[r2SCAN+rVV10] amorphous Al2O3 with 7.2 OH per nm², reaction O-H* + Ti(NMe2)4 → O-Ti(NMe2)3* + HNMe2 (Ti(NMe2)4 = tetrakis(dimethylamido)titanium), 1.11 nm² cell (remark: one patch of a glass that a learned potential made; other bonds change too; the slab has a lower form): length of the new Ti-O bond in the product = 1.89 Å
[r2SCAN+rVV10] amorphous InGaZnO₄ surface bearing 6.9 OH groups per nm², reaction O-TiCl3* + H2O → O-TiCl2(OH)* + HCl (co-reactant's ligand exchange; following O-H* + TiCl4 → O-TiCl3* + HCl; the grafted Ti is bonded to one O and one OH of the surface), surface supercell of 1.16 nm² (remark: one patch of a glass that a learned potential made): Ti-O bond length of the newly formed bond in the product = 2.00 Å